Formula & Symmetry & Case & Functional & Nearest-neighbor distance averaged over all atoms [angstrom] & Distance between the top and bottom atomic planes of the slab [angstrom] & Shortest nearest-neighbor distance [angstrom] \\
\hline
ThAg$_2$(11-20) surface & P6/mmm & slab thickness = 12.0 Å & r²SCAN & 2.950 & 9.786 & 2.795 \\
TaNbO$_5$(0 1 0) surface & Cm & slab thickness = 9.6 Å & GGA-PBEsol & 1.883 & 8.606 & 1.791 \\
rock-salt TiN(0 0 1) surface & Fm-3m & slab thickness = 12.6 Å & GGA-PBEsol & 2.055 & 10.61 & 1.965 \\
β-SrSi$_2$(1 1 0) surface & I4$_1$/amd & slab thickness = 10.9 Å & r²SCAN & 2.602 & 9.517 & 2.295 \\